DFT results

r2SCAN on HSE06 geometries gives a pair made of a substitutional phosphorus impurity at the silicon site and interstitial hydrogen in low quartz (SiO2) (charge -1, spin 1/2, about C1 symmetry, nucleus: P with 1 H at 1.44 Å and 4 O at 1.67 to 1.77 Å, part of the defect and with the most spin) (remark: this charge is never the stable one; the isotropic part lacks core polarization) an isotropic ³¹P hyperfine coupling constant of 2530 MHz and a ³¹P dipolar HFC A_dip (A∥ = A_iso + 2A_dip) of 149 MHz.

HSE predicts that a gallium–phosphorus divacancy in cubic GaP (charge -3, spin 1/2, about Cs symmetry, nucleus: P with 4 Ga at 2.34 to 2.42 Å, 5.77 Å from the atom with the most spin, mean of 2 alike) (remark: the isotropic part lacks core polarization) has an isotropic ³¹P hyperfine coupling constant of 124 MHz and a ³¹P dipolar HFC A_dip (A∥ = A_iso + 2A_dip) of 9.91 MHz.

DD-PBE0 on HSE06 geometries predicts that an indium–phosphorus divacancy in zincblende InP (charge +1, spin 1/2, about Cs symmetry, nucleus: P with 4 In at 2.56 Å, 4.09 Å from the atom with the most spin, mean of 2 alike) (remark: the isotropic part lacks core polarization) has an isotropic ³¹P hyperfine coupling constant of 21.9 MHz and a ³¹P dipolar HFC A_dip (A∥ = A_iso + 2A_dip) of 17.7 MHz.

PBEsol on HSE06 geometries predicts that a substitutional phosphorus impurity at the silicon site in HfSiO4 in I41/amd (charge 0, spin 1/2, about C2 symmetry, nucleus: P with 4 O at 1.60 to 1.68 Å, part of the defect and with the most spin) (remark: this charge is never the stable one; the isotropic part lacks core polarization; in a test radical the isotropic part was over 25% off the all-electron value) has an isotropic ³¹P hyperfine coupling constant of 2757 MHz and a ³¹P dipolar HFC A_dip (A∥ = A_iso + 2A_dip) of 111 MHz.

DD-PBE0 on HSE06 geometries predicts that a pair made of a substitutional boron impurity at the silicon site and a substitutional phosphorus impurity at the silicon site in beta-Si3N4 (charge -1, spin 1/2, about C1 symmetry, nucleus: P with 4 N at 1.67 to 1.79 Å, part of the defect and with the most spin) (remark: this charge is never the stable one; the isotropic part lacks core polarization) has an isotropic ³¹P hyperfine coupling constant of 775 MHz and a ³¹P dipolar HFC A_dip (A∥ = A_iso + 2A_dip) of 112 MHz.

DD-PBE0 on HSE06 geometries gives a pair made of a substitutional phosphorus impurity at the nitrogen site and a vacancy on the nitrogen sublattice in wurtzite GaN in P63mc (charge 0, spin 1/2, about Cs symmetry, nucleus: P with 4 Ga at 2.21 to 2.26 Å, part of the defect, 3.57 Å from the atom with the most spin) (remark: the isotropic part lacks core polarization) an isotropic ³¹P hyperfine coupling constant of -18.9 MHz and a ³¹P dipolar HFC A_dip (A∥ = A_iso + 2A_dip) of -1.38 MHz.

r2SCAN on HSE06 geometries gives a pair made of a substitutional phosphorus impurity at the germanium site and a vacancy on the silicon sublattice in zincblende Si0.5Ge0.5 (an ordered alloy, charge -2, spin 1/2, about Cs symmetry, nucleus: P with 3 Si at 2.30 Å, part of the defect, 3.66 Å from the atom with the most spin) (remark: the isotropic part lacks core polarization) an isotropic ³¹P hyperfine coupling constant of 1.29 MHz and a ³¹P dipolar HFC A_dip (A∥ = A_iso + 2A_dip) of -0.57 MHz.